Computed values

When Cu3Al5 [C2/m] (at 16 GPa) is calculated with optB86b-vdW, the density of states within about 0.2 eV of the Fermi level is 0.309 states/eV per atom.

When monoclinic C14H10N2 [P2_1/c] is calculated with rVV10, the formation energy is -0.07 eV per atom.